First-principles data

According to harmonic transition-state theory on RPBE//rev-vdW-DF2, the surface reaction AlH(Me-amd)(ads) → AlH(ads) + Me-amd(ads) on Al/Ir-terminated IrAl(110) (Me-amd: N,N'-dimethylacetamidinate) (remark: a bond is so stretched that an adsorbate may be little more than its pieces) has a log10 of the forward rate constant in s⁻¹ (200 °C) of -10.8, a log10 of the forward rate constant in s⁻¹ (300 °C) of -7.3 and a log10 of the forward rate constant in s⁻¹ (400 °C) of -4.8. According to harmonic transition-state theory on RPBE//rev-vdW-DF2, the formation of adsorbed EtCp and SiCl3 from adsorbed cyclo[C(CH2CH3)(SiCl3)CHCHCHCH] on CsCl-type RuSi(110) terminated by both ruthenium and silicon (remark: a much lower path may exist; the reactant is unbound in this method, so this means little) has a log10 of the forward rate constant in s⁻¹ (200 °C) of -1.8, a log10 of the forward rate constant in s⁻¹ (300 °C) of 1.0 and a log10 of the forward rate constant in s⁻¹ (400 °C) of 2.9. According to harmonic transition-state theory on RPBE//rev-vdW-DF2, the reaction Ru(acac)* + O* → Ru* + CH3C(O)2CHC(CH3)O* on Ru(10-11) (acac: acetylacetonate) (remark: close to its periodic image, so may depend on the cell's size; the saddle is only one stage's, and another may be higher; the barrier may be too low, as DFT didn't follow the whole path; DFT didn't follow the whole path; the saddle is mainly another motion than the bond's breaking) has a log10 of the forward rate constant in s⁻¹ (200 °C, per site at unit coverages) of -8.7, a log10 of the forward rate constant in s⁻¹ (300 °C, per site at unit coverages) of -5.0 and a log10 of the forward rate constant in s⁻¹ (400 °C, per site at unit coverages) of -2.5. At the harmonic transition-state theory on optB88-vdW//rev-vdW-DF2 level, acac ligand transfer from adsorbed Mo(acac)2 to the Mo(321) surface leaving adsorbed Mo(acac) (acac: acetylacetonate) (remark: the same calculation in rev-vdW-DF2 missed its lab check on barriers; an earlier saddle may be higher) shows a log10 of the forward rate constant in s⁻¹ (200 °C) of 11.6, a log10 of the forward rate constant in s⁻¹ (300 °C) of 12.2, a log10 of the forward rate constant in s⁻¹ (400 °C) of 12.6 and a log10 of the backward rate constant in s⁻¹ (300 °C, per site at unit coverages) of 5.0.